Compound, Method, Remark, Result
TiPt3 on CdSe(10-10), r²SCAN with HSE06 band edges, this method failed its lab check, electron barrier 0.17 eV; hole barrier 1.25 eV
P6/mmm BaAg5(0001) on Pnma SrCO3(001), r²SCAN+rVV10 with HSE06 band edges, this method failed a lab check: a barrier's change between two metals on one substrate, electron barrier 1.71 eV; hole barrier 4.69 eV
TiAl/InAlP2 (001) interface, r²SCAN with HSE06 band edges, this method failed a lab check: a barrier's change between two contacts on one III–V crystal; this method failed a lab check: a barrier's change between two nitrides or other such compounds on Si or Ge, electron barrier 1.00 eV; hole barrier 1.23 eV
YGa2 on 4H-SiC(0001), r²SCAN with HSE06 band edges, this method failed its lab check, electron barrier 1.29 eV; hole barrier 1.84 eV
Fm-3m Cu(100) on P-4m2 InGaP2(001) [zincblende (100)], r²SCAN+rVV10 with HSE06 band edges, this method failed a lab check: a barrier's change between two metals on one substrate, electron barrier 1.05 eV; hole barrier 0.73 eV
LaRu2 on AlSb(110), r²SCAN with HSE06 band edges, this method failed its lab check, electron barrier 0.81 eV; hole barrier 0.76 eV
TaN (10-10) [P-6m2]/tetragonal Si3Ge (210) [diamond structure (310)] contact, r²SCAN+rVV10 with HSE06 band edges, this method failed a lab check: a barrier's change between two metals on one substrate, electron barrier 0.50 eV; hole barrier 0.33 eV
Ti5Si3/ZnSe (001) interface, r²SCAN with HSE06 band edges, this method failed a lab check: a barrier's change between two contacts on one III–V crystal; this method failed a lab check: a barrier's change between two nitrides or other such compounds on Si or Ge, electron barrier 1.05 eV; hole barrier 1.24 eV
C49-TiSi2/InGaAs2 (110) interface, r²SCAN with HSE06 band edges, this method failed a lab check: a barrier's change between two contacts on one III–V crystal; this method failed a lab check: a barrier's change between two nitrides or other such compounds on Si or Ge, electron barrier 0.16 eV; hole barrier 0.36 eV
NbC/AlGaN2 (000-1) interface, r²SCAN with HSE06 band edges, this method failed its lab check, electron barrier 1.88 eV; hole barrier 2.30 eV
Zr3In/AlN (10-10) interface, r²SCAN with HSE06 band edges, this method failed its lab check, electron barrier 2.20 eV; hole barrier 3.41 eV
rutile-type TiO2 (101)/Cu (001) interface, r²SCAN+rVV10 with HSE06 band edges, -, electron barrier 0.42 eV
single-layer PtSe2/Ru (10-11), r²SCAN+rVV10 with HSE06 band edges, "this method failed a lab check: a barrier's change between two contacts, against spectra", electron barrier 1.202 eV; hole barrier 0.539 eV
VIr3/AlGaSb2 (001) interface, r²SCAN with HSE06 band edges, this method failed its lab check, electron barrier 0.72 eV; hole barrier 0.13 eV
W2B/Ga2AsSb (001) interface, r²SCAN with HSE06 band edges, this method failed its lab check, electron barrier 0.22 eV; hole barrier 0.19 eV
LaInO3 (100)/Sb (0001) interface, r²SCAN+rVV10 with HSE06 band edges, -, electron barrier 1.40 eV
AuGa on Ge(111), r²SCAN with HSE06 band edges, this method failed its lab check, electron barrier 0.75 eV; hole barrier -0.10 eV
a-Ti0.6La0.4O1.1N0.47/GaN interface, r²SCAN with hybrid band edges, a learned potential made the glass; this method failed a lab check: barrier for electrons, electron barrier 0.689 eV
NbC/GaN (000-1) interface, r²SCAN with HSE06 band edges, this method failed its lab check, electron barrier 0.94 eV; hole barrier 2.21 eV
Fm-3m HfB12(111) on P63mc BeO(10-10), r²SCAN+rVV10 with HSE06 band edges, this method failed a lab check: a barrier's change between two metals on one substrate, electron barrier 4.72 eV; hole barrier 4.88 eV
FeAl/Si (111) interface, r²SCAN with HSE06 band edges, this method failed its lab check, electron barrier 0.27 eV; hole barrier 0.85 eV
trigonal Sc2C (01-11)/cubic TbNiSb (110) contact, r²SCAN+rVV10 with HSE06 band edges, this method failed a lab check: a barrier's change between two metals on one substrate; 4f levels left out, electron barrier 0.18 eV; hole barrier 0.26 eV
amorphous La0.8Ga0.2O1.5 on 4H-SiC, r²SCAN with hybrid band edges, a learned potential made the glass; this method failed a lab check: barrier for electrons, electron barrier 0.158 eV
YIr2/6H-SiC (0001) interface, r²SCAN with HSE06 band edges, this method failed its lab check, electron barrier 0.10 eV; hole barrier 2.81 eV